Computed values

triclinic C15H10F3N5O2 (P-1, triclinic) / r2SCAN with spin–orbit coupling / valence-band spin splitting 0.00 meV / linear-in-k valence-band spin-splitting parameter 0.00 eV Å / magnitude of the conduction-band spin splitting 0.00 meV / spin-splitting strength α in the conduction band 0.00 eV Å
ZrTe2I2 (C2/m) / r2SCAN+rVV10 / absolute value of eQV_zz/h at the iodine nucleus 421 MHz / frequency of the uppermost I NQR line 112 MHz
BaHo2NiO5 (Immm) / r2SCAN+U / non-4f contribution to the total magnetic moment 0.00 μB per formula unit
Zr3PdPt2ZnAl2 (Amm2) / r2SCAN / shear modulus 47.7 GPa / Young modulus 130 GPa / Poisson coefficient 0.36 / crystal density 9.34 g/cm³ / B 156 GPa / universal elastic anisotropy (A_U) 5.1
triclinic C22H28I2N4Ni (P-1, triclinic) / r2SCAN+rVV10 / n(N 2p) per atom summed over filled states 3.1 / centroid of the occupied N 2p PDOS (E_VBM = 0) -6.54 eV / n(H 1s) per atom summed over filled states 0.7 / centroid of the occupied H 1s PDOS (E_VBM = 0) -6.07 eV / n(Ni 3d) per atom summed over filled states 8.8 / centroid of the occupied Ni 3d PDOS (E_VBM = 0) -0.94 eV
HfZrFe4 (F-43m) / r2SCAN / average net Bader charge per Hf atom 1.27 e / average net Bader charge per Zr atom 1.35 e / average net Bader charge per Fe atom -0.66 e
monoclinic YAg3Sc2Se6 (C2/m, monoclinic) / r2SCAN / average Bader volume of Ag 19.6 Å^3 / average Bader volume of Y 15.0 Å^3 / average Bader volume of Sc 11.0 Å^3 / average Bader volume of Se 29.5 Å^3
monoclinic PrCrO4Cl (C2/m, monoclinic) / r2SCAN shifted to the HSE06 gap / b-axis refractive index at 589 nm 2.01 / refractive index (589 nm, 5° from c) 2.16 / refractive index nearly perpendicular to (100) at a wavelength of 589 nm 2.20
monoclinic AgCd5Cl12 (C2/m, monoclinic) / r2SCAN+rVV10 / hole band mass in a direction inclined at 24° to [100] 20 m₀
tetragonal Co3NiRh4 (I4/mmm, tetragonal) / r2SCAN / R(450 nm) 66 % / R(550 nm) 68 % / R(633 nm) 68 % / R(650 nm) 68 %
monoclinic K2MnHfSe4 (P2/m, monoclinic) / r2SCAN+rVV10 / E_f -1.40 eV atom⁻¹
tetragonal MgNi2O4 (I4_1/a, tetragonal) / r2SCAN+U / electric field gradient (EFG) V_zz at magnesium nuclei -0.033 ×10²¹ V/m² / (V_xx − V_yy)/V_zz at the Mg site 0.00 / absolute value of eQV_zz/h at the magnesium nucleus 0.158 MHz / frequency of the uppermost Mg NQR line 0.047 MHz / electric field gradient (EFG) V_zz at nickel nuclei -4.63 ×10²¹ V/m² / (V_xx − V_yy)/V_zz at the Ni site 0.20